## NH3 + Si(OH)3(OSiF(OH)2) → SiF(OH)2(NH2) + Si(OH)4 (in water), undissociated species, c = 1 mol/L, pure H2O as implicit solvent only
r2SCAN-D4/SMD//B3LYP-D4 results
remark: checked against only a few measurements
Gibbs energy of reaction at 25 °C: 44.9 kJ/mol

## the aqueous reaction H2O2 + [Ga(OH)3(NH2)]⁻ → NH3 + [Ga(OH)3(OOH)]⁻, undissociated molecules at 1 mol/L in pure water, no explicit solvent
PBE0-D3(BJ)/SMD//B3LYP-D4 results
remark: checked against only a few measurements
Gibbs energy of reaction at 25 °C: -44.6 kJ/mol

## NH2OH(aq) + In(OH)2(OIn(OH)2(H2O))(H2O)(aq) → In(OH)2(ONH2)(H2O)(aq) + In(OH)3(H2O)(aq), undissociated species, c = 1 mol/L, pure H2O as implicit solvent only
DLPNO-CCSD(T)/CBS//B3LYP-D4 plus ωB97M-V/SMD solvation results
remark: checked against only a few measurements
Gibbs energy of reaction at 25 °C: 19.2 kJ/mol

## the aqueous reaction H2O2 + Si(OH)3(N(SiH3)2) → Si(OH)3(OOH) + SiH3(NHSiH3), undissociated molecules at 1 mol/L in pure water, no explicit solvent
ωB97M-V/SMD//B3LYP-D4 results
remark: checked against only a few measurements
Gibbs energy of reaction at 25 °C: -15.9 kJ/mol
electronic energy of reaction: -5.2 kJ/mol

## aq. reaction producing CH3COOH + SiH2F(OH) from CH3C(O)OOH + SiH3F, undissociated species, c = 1 mol/L, pure H2O as implicit solvent only
ωB97M-V/C-PCM//B3LYP-D4 results
remark: checked against only a few measurements
Gibbs energy of reaction at 25 °C: -442.3 kJ/mol

## the aqueous reaction NH3 + Si(OH)(NH2)2(NHSiH3) → SiH3(NH2) + Si(OH)(NH2)3, undissociated molecules at 1 mol/L in pure water, no explicit solvent
ωB97M-V/C-PCM//B3LYP-D4 results
remark: checked against only a few measurements
Gibbs energy of reaction at 25 °C: 12.5 kJ/mol

## aq. reaction producing SiF(CH3)2(OSiH3) + SiH3(OH) from Si(CH3)2(OSiH3)2 + HF, undissociated species, c = 1 mol/L, pure H2O as implicit solvent only
r2SCAN-D4/SMD//B3LYP-D4 results
remark: checked against only a few measurements; the continuum hydrates HF too weakly
Gibbs energy of reaction at 25 °C: -35.9 kJ/mol

## Si(CH3)(OSiH3)3 + H2SO4 = Si(CH3)(OSiH3)2(OS(O)2(OH)) + SiH3(OH) (aqueous, forward reaction), undissociated species, c = 1 mol/L, pure H2O as implicit solvent only
PBE0-D3(BJ)/SMD//B3LYP-D4 results
remark: checked against only a few measurements
Gibbs energy of reaction at 25 °C: 16.8 kJ/mol

## HF + Si(OH)2(NH2)(N(SiH3)2) → SiF(OH)2(NH2) + SiH3(NHSiH3) (in water), undissociated species, c = 1 mol/L, pure H2O as implicit solvent only
r2SCAN-D4/SMD//B3LYP-D4 results
remark: checked against only a few measurements; the continuum hydrates HF too weakly
Gibbs energy of reaction at 25 °C: -83.7 kJ/mol

## the aqueous reaction C6H18O3Si3 (SMILES C[Si]1(C)O[Si](C)(C)O[Si](C)(C)O1) + H2O → Si(OH)(CH3)2(OSi(CH3)2(OSi(OH)(CH3)2)), undissociated molecules at 1 mol/L in pure water, no explicit solvent
r2SCAN-D4/SMD//B3LYP-D4 results
remark: checked against only a few measurements
Gibbs energy of reaction at 25 °C: 14.7 kJ/mol

## the aqueous reaction Cl2 + Si(OH)3(SiH3) → SiCl(OH)3 + SiH3Cl, undissociated molecules at 1 mol/L in pure water, no explicit solvent
r2SCAN-D4/SMD//B3LYP-D4 results
remark: checked against only a few measurements
Gibbs energy of reaction at 25 °C: -388.1 kJ/mol

## aq. reaction producing SiH2F(OH) + GeH(SiH3)3 from HF + Ge(SiH3)3(SiH2OH), undissociated species, c = 1 mol/L, pure H2O as implicit solvent only
r2SCAN-D4/SMD//B3LYP-D4 results
remark: checked against only a few measurements; the continuum hydrates HF too weakly
Gibbs energy of reaction at 25 °C: -120.3 kJ/mol

## aq. reaction producing H2SO4 + Si(OH)2(GeH3)(OGeH3) from S(O)2(OH)(OOH) + Si(OH)2(GeH3)2, undissociated species, c = 1 mol/L, pure H2O as implicit solvent only
ωB97M-V/SMD//B3LYP-D4 results
remark: checked against only a few measurements
Gibbs energy of reaction at 25 °C: -492.3 kJ/mol
electronic energy of reaction: -496.8 kJ/mol

## the aqueous reaction H2O + SiCl3(OH) → HCl + SiCl2(OH)2, undissociated molecules at 1 mol/L in pure water, no explicit solvent
LC-ωPBE-D3(BJ)/SMD//B3LYP-D4 results
remark: checked against only a few measurements
Gibbs energy of reaction at 25 °C: -21.6 kJ/mol

## aq. reaction producing SiF(OH)(SiH3)2 + H2 from SiHF(SiH3)2 + H2O, undissociated species, c = 1 mol/L, pure H2O as implicit solvent only
ωB97M-V/SMD//B3LYP-D4 results
remark: checked against only a few measurements
Gibbs energy of reaction at 25 °C: -75.1 kJ/mol
electronic energy of reaction: -63.4 kJ/mol

## the aqueous reaction H2O + H4O4Si2 (SMILES O[Si]1(O)O[SiH2]O1) → Si(OH)3(OSiH2OH), undissociated molecules at 1 mol/L in pure water, no explicit solvent
ωB97M-V/C-PCM//B3LYP-D4 results
remark: checked against only a few measurements
Gibbs energy of reaction at 25 °C: -86.4 kJ/mol

## aq. reaction producing CH3COOH + SiHF(OH)(GeH3) from CH3C(O)OOH + SiH2F(GeH3), undissociated species, c = 1 mol/L, pure H2O as implicit solvent only
LC-ωPBE-D3(BJ)/SMD//B3LYP-D4 results
remark: checked against only a few measurements
Gibbs energy of reaction at 25 °C: -444.4 kJ/mol

## aqueous reaction H2O + H16Si10 (SMILES [SiH2]1[SiH]2[SiH2][SiH]3[SiH2][SiH]1[SiH2][SiH]([SiH2]2)[SiH2]3) → H18OSi10 (SMILES O[SiH]1[SiH2][SiH]2[SiH2][SiH]([SiH3])[SiH2][SiH]([SiH2]1)[SiH2]2), undissociated species, c = 1 mol/L, pure H2O as implicit solvent only
DLPNO-CCSD(T)/CBS//B3LYP-D4 plus ωB97M-V/SMD solvation results
remark: checked against only a few measurements
Gibbs energy of reaction at 25 °C: -12.3 kJ/mol

## aq. reaction producing H2O + SiH(GeH3)2(OGeH3) from H2O2 + SiH(GeH3)3, undissociated species, c = 1 mol/L, pure H2O as implicit solvent only
LC-ωPBE-D3(BJ)/SMD//B3LYP-D4 results
remark: checked against only a few measurements
Gibbs energy of reaction at 25 °C: -401.7 kJ/mol

## H2O2(aq) + Y(OH)2(OY(OH)2(H2O))(H2O)(aq) → Y(OH)2(OOH)(H2O)(aq) + Y(OH)3(H2O)(aq), undissociated species, c = 1 mol/L, pure H2O as implicit solvent only
ωB97M-V/C-PCM//B3LYP-D4 results
remark: checked against only a few measurements
Gibbs energy of reaction at 25 °C: 32.7 kJ/mol

## aq. reaction producing SiF(OH)(GeH3)(SiH3) + H2 from HF + SiH(OH)(GeH3)(SiH3), undissociated species, c = 1 mol/L, pure H2O as implicit solvent only
DLPNO-CCSD(T)/CBS//B3LYP-D4 plus ωB97M-V/SMD solvation results
remark: checked against only a few measurements; the continuum hydrates HF too weakly
Gibbs energy of reaction at 25 °C: -106.7 kJ/mol

## H3PO4 + Ge(OH)3(SGeH3) = P(O)(OH)2(OGe(OH)3) + SH(GeH3) (aqueous, forward reaction), undissociated species, c = 1 mol/L, pure H2O as implicit solvent only
ωB97M-V/SMD//B3LYP-D4 results
remark: checked against only a few measurements
Gibbs energy of reaction at 25 °C: 8.1 kJ/mol
electronic energy of reaction: 11.7 kJ/mol

## aq. reaction producing CH3COOH + SiF(OH)(GeH3)2 from CH3C(O)OOH + SiHF(GeH3)2, undissociated species, c = 1 mol/L, pure H2O as implicit solvent only
PBE0-D3(BJ)/SMD//B3LYP-D4 results
remark: checked against only a few measurements
Gibbs energy of reaction at 25 °C: -428.2 kJ/mol

## aq. reaction producing SiH3(OH) + SiF2Cl(OH) from HCl + SiF2(OH)(OSiH3), undissociated species, c = 1 mol/L, pure H2O as implicit solvent only
LC-ωPBE-D3(BJ)/SMD//B3LYP-D4 results
remark: checked against only a few measurements
Gibbs energy of reaction at 25 °C: 26.5 kJ/mol